Calculated properties

With PBEsol ΔSCF on r2SCAN+rVV10 geometries, we obtain for an O atom (in Cl4HOSi2; bonded to H and Si; donating an H bond to O) of the adsorbed product of the step O-Si(SiCl3)Cl2* + H2O → O-Si(SiCl3)Cl(OH)* + HCl (earlier: Si2Cl6 binds at O-H and loses Cl as HCl; SiCl3 = trichlorosilyl) on amorphous SiO2 surface with OH at an areal density of 4.1 nm⁻² (areal coverage of 0.69 per square nanometer) (remark: not checked against measurements; one small patch, and a learned potential made the glass; the surface is metastable, as it has a lower form; the product may have lower forms) a ΔBE(O 1s) vs. gas-phase H2O (reference O bonded to 2 H) of -1.85 eV.
Calculations on the SiI* + H* → HI* + Si* step on the Si-terminated (112) facet of tetragonal MoSi2 with optB88-vdW//rev-vdW-DF2 (remark: not checked against measurements; the surface itself rearranges) yield a reaction energy E_rxn, non-interacting separate adsorbates of 1.24 eV.
Calculations on the reaction HfCl4 → HfCl3* + Cl* at a full inhibitor layer of 2,2,6,6-tetramethyl-3,5-heptanedione (enol) (bound by Hthd + OH* → C11H19O2* + H2O; 1.7 per nm²), less one molecule per cell, on a-HfO2 slab with 6.7 surface OH per nm² (cell footprint 1.19 nm²) with HSE06-D3(BJ)//r2SCAN+rVV10 (remark: not checked against measurements; one patch of a glass that a learned potential made) yield an energy of the transition state with respect to the separated reactants of -2.62 eV, an E_a from the adsorbed state of 0.39 eV, an increase in TS energy caused by the inhibitor, relative to the uninhibited surface, each at its best site of -0.25 eV and a final-state energy with products adsorbed, relative to reactants at infinite separation of -3.11 eV.
Calculations on Br⁻ formation from gaseous AsFBr by electron-induced ion-pair dissociation, leaving AsF⁺ with r2SCAN-D4//ωB97X-D3(BJ) (remark: not checked against measurements) yield a thermochemical threshold at 0 K of 9.02 eV.
With LAK on r2SCAN geometries, we obtain for a Zn atom (neighbours O at 1.97, 2.00 and 2.11 Å; nearest metal Zn at 2.48 Å; 1.69 Å from the defect) at an O vacancy (charge +1; the missing O was bonded to 1 In and 3 Zn; nearest metals Zn at 1.7 Å, Zn at 2.3 Å, Zn at 2.4 Å, In at 2.6 Å and Zn at 3.3 Å) in amorphous In-Zn oxide (In:Zn = 1:5) (remark: not checked against measurements; a learned potential made the glass; the isotropic part lacks core polarization; this form is never the stable one in HSE06) a ⁶⁷Zn isotropic hyperfine parameter A_iso of 259 MHz, a principal ⁶⁷Zn hyperfine coupling constant of smallest magnitude of 248 MHz, a principal ⁶⁷Zn hyperfine coupling constant of intermediate magnitude of 255 MHz and a principal ⁶⁷Zn hyperfine coupling constant of largest magnitude of 274 MHz.
With PW6B95-D3(BJ)//ωB97X-D3(BJ), we obtain for the abstraction reaction GeCl2 + SiH3 → GeCl + SiH3Cl in the gas phase (remark: the same calculation in ωB97M-V missed its lab check on activation energies; the saddle lies below the separated products) an enthalpy of activation at 298 K (doublet pathway, from separated reactants) of -46.6 kJ mol⁻¹.
With ωB97M-V//ωB97X-D3(BJ), we obtain for the gas-phase addition WOCl4 + HCl → W(OH)Cl5 (remark: not checked against measurements) an enthalpy of the singlet transition state relative to the separated reactants at 298 K of 94.7 kJ mol⁻¹.
With RPBE//r2SCAN+rVV10, we obtain for the reaction N-AlMeCl* + NH3 → N-AlCl(NH2)* + CH4 (co-reactant's ligand exchange; following N-H* + AlMe2Cl → N-AlMeCl* + CH4; the grafted Al is bonded to one N and two NH2 of the surface) on β-Si3N4(0001) with 6.0 NH2 and 6.0 NH per nm² (1.50 nm² cell) (remark: r2SCAN+rVV10 missed its lab check on barriers) an activation barrier from the adsorbed state of 1.39 eV, an E_TS − E(separated reactants) of 1.25 eV and a barrier for the back reaction out of an intermediate of 2.47 eV.
With transition-state theory on optB88-vdW//r2SCAN+rVV10, we obtain for the reaction OctSH → C8H17S* + H* (by C-H scission; OctSH = 1-octanethiol) on clean molybdenum (110) surface (cell footprint 1.54 nm², gas pressure set to 10 Pa) (remark: r2SCAN+rVV10 missed its lab check on sticking probabilities; with estimated vibrations) a log10 k_fwd (k_fwd in s⁻¹, adsorbed reactant) at 250 °C of 5.0.
With r2SCAN+rVV10 with PBEsol's Born charges and ε∞, we obtain for Al/Ta co-substituted rutile TiO2 (1 Al and 1 Ta per 8 f.u., each replacing one Ti) (lowest-energy configuration found, (110) film coherently strained to RuO2, space group Cm, ideal rutile axes with a ≤ b, single domain at 0 K and constant strain) (remark: this method missed its lab check; for one orientation of the dopants; seems to include a switch that may be irreversible; the cell is polar, so this may be a frozen ferroelectric's response; r2SCAN+rVV10 missed a lab check of how strain shifts anatase's soft mode; undoped rutile TiO2 comes out much too soft) an out-of-plane polarization change ΔP_⊥ under a field of 1 MV/cm applied in the softer sense of 24.54 μC/cm2 and an out-of-plane W_st at 1 MV/cm (softer field polarity) of 11.20 J/cm³.
With CCSD(T)//ωB97X-D3(BJ), we obtain for the gas-phase dissociation SnHMe2 → SnHMe + CH3 (remark: not checked against measurements) an energy required to break the bond at T = 0 K of 1.68 eV.
With RPBE on rescaled r2SCAN geometries, we obtain for a substrate-free layer, 0.62 nm thick, parallel to the (111) plane of NiSi2 [Fm-3m] (6 atomic layers thick, terminated on each side by Si 0.78 Å above the next Ni plane before relaxation, ordered top-side Cl adsorption at 8×10¹⁴ atoms/cm²) (remark: not checked against measurements) a [E(slab + n Cl) − E(slab) − (n/2) E(Cl2)]/n without ZPE of -1.67 eV.
Calculations on a vacuum-separated ZrO2 (100) slab containing 8 cation planes and constructed from the non-centrosymmetric orthorhombic structure (space group Pca2_1) (polar axis along c, 2 H2O adsorbed on each surface per 26 Å² cell) with HSE06 on r2SCAN+rVV10 geometries (remark: not checked against measurements; sensitive to the arrangement of H; the k-mesh can miss a band edge) yield a bulk-referenced electron affinity (average of the two surfaces) of 1.53 eV.
With LAK on r2SCAN geometries, we obtain for a Ga atom (bonded to 5 O; 3.71 Å from the defect) at interstitial H (charge -1; as a hydroxyl; nearest metals Ga at 2.4 Å, Ga at 2.5 Å, Zn at 2.5 Å, Ga at 2.7 Å and Ga at 2.9 Å) in a-GaZnO (Ga:Zn = 1:1) (remark: such values missed their lab check; a learned potential made the glass; metals trap two of the electrons, and in HSE06 such forms are almost never as stable as charge +1; includes a lasting rearrangement of the glass) a gallium-71 quadrupolar coupling C_Q of 15.3 MHz.
Calculations on an O atom (bonded to 2 Ga and 1 Zn; 3.83 Å from the defect) at interstitial H (charge +1; as a hydroxyl; nearest metals Ga at 2.3 Å, Zn at 2.4 Å, Ga at 2.5 Å, Zn at 2.7 Å and Ga at 2.9 Å) in a-InGaZnO (In:Ga:Zn = 1:2:1) with DFT-r2SCAN (remark: not checked against measurements; a learned potential made the glass; without the cell's charged background, about 0.2 eV higher per unit of positive charge; with the core hole its sign may differ) yield an O 1s binding energy shift in the initial-state approximation, relative to the O mean in the pristine film of -0.61 eV and an initial-state oxygen 1s core-electron binding energy minus that of the same atom without the defect of -0.06 eV.
Calculations on the gas-phase reaction CH3CH(CH3)NCHCH3 → CH3CHCH3 + CH3CHN with ωB97M-V//PBE0-D3(BJ) (remark: not checked against measurements) yield an enthalpy of reaction at 298 K of 311.7 kJ mol⁻¹.
With ωB97M-V/SMD//B3LYP-D4 with no outer waters, we obtain for the aqueous conversion of [In(C3H11N2)(OH)(H2O)4]³⁺ (octahedral, singlet, ligand bound by 1 amine N, protonated at amine N) to [In(C3H11N2)(OH)(H2O)5]³⁺ (pentagonal bipyramidal, singlet, ligand bound by 1 amine N, protonated at amine N) (balanced by liquid water; ligand, in any protonation state: 1,3-diaminopropane) (remark: not checked against measurements) a standard Gibbs energy difference (products − reactants) at 25 °C of 26.5 kJ mol⁻¹.
With r2SCAN+rVV10, we obtain for wz-ZnO with a cation-site Mg concentration of 33.3% (cell and ions relaxed to zero stress, single Zn32Mg16O48 SQS cell) a mean Born effective charge of zinc at right angles to the c axis of 2.01 e, a mean Z*_33 of Zn (3 ∥ c) of 2.06 e, a mean Born effective charge of magnesium at right angles to the c axis of 1.89 e, a mean Z*_33 of Mg (3 ∥ c) of 1.97 e, a mean Born effective charge of oxygen at right angles to the c axis of -1.97 e and a mean Z*_33 of O (3 ∥ c) of -2.03 e.
With HSE06-D3(BJ)//r2SCAN+rVV10, we obtain for the reaction Sb (second layer) + Ge (top layer) → Sb (top layer) + Ge (second layer) (direct exchange between the top two layers; the two bonded atoms swap places directly, with no adatom or vacancy to help) on adsorbate-free Ge-terminated Si(001) surface with 2×1 periodicity (cell cross-section 2.36 nm² parallel to the surface) (remark: not checked against measurements) an activation barrier of 1.38 eV, a ΔE‡_rev of 1.93 eV and an overall energy barrier (largest rise from any state to a later one) of 1.38 eV.
Calculations on the gas-phase dissociative ionization e⁻ + CuCl(OH) → Cu(OH)⁺ + Cl + 2 e⁻ with CCSD(T)//ωB97X-D3(BJ) (remark: not checked against measurements) yield a thermochemical threshold at 0 K of 12.36 eV.
Calculations on a substrate-free layer, 1.07 nm thick, parallel to the (0001) plane of Ru [P63/mmc] (5-layer slab at 300 K, current in the [11-20] direction) with DFT-r2SCAN (remark: not checked against measurements) yield a G_ball/W (ΔE_F = -0.2 eV) of 22.3 G₀/nm, a G_ball/W (ΔE_F = -0.1 eV) of 23.5 G₀/nm, a G_ball/W (ΔE_F = +0.1 eV) of 25.3 G₀/nm and a G_ball/W (ΔE_F = +0.2 eV) of 25.0 G₀/nm.
Calculations on the aqueous conversion of [Bi(C3H4N2)(H2O)7]³⁺ (dodecahedral, singlet, ligand bound by 1 ring N, protonated at ring N) to [Bi(C3H4N2)(H2O)8]³⁺ (capped square antiprismatic, singlet, ligand bound by 1 ring N, protonated at ring N) (balanced by liquid water; ligand, in any protonation state: pyrazole) with ωB97M-V/SMD//B3LYP-D4 with no outer waters (remark: not checked against measurements) yield a standard Gibbs energy difference (products − reactants) at 25 °C of 9.8 kJ mol⁻¹.
Calculations on bis(ethylcyclopentadienyl)ruthenium adsorbed on a full inhibitor layer of butanethiol (bound by BuSH + OH* → C4H9S* + H2O; 2.7 per nm²), less one molecule per cell, on a-TiO2 slab with 4.1 surface OH per nm² (cell footprint 1.46 nm²) with transition-state theory on rev-vdW-DF2//r2SCAN+rVV10 (remark: not checked against measurements; one patch of a glass that a learned potential made; with estimated vibrations) yield an Arrhenius activation energy of molecular desorption at 250 °C of 0.63 eV, a log10(k_des/s⁻¹) for molecular desorption at 150 °C of 10.8 and a log10(k_des/s⁻¹) for molecular desorption at 250 °C of 12.2.
With r2SCAN+rVV10, we obtain for initially pristine TiN (100), with 2.8 N per nm² replaced by O (simulation cell with a 0.71 nm² cross-section parallel to the surface) a broken back-bond count per simulation cell of 0.0.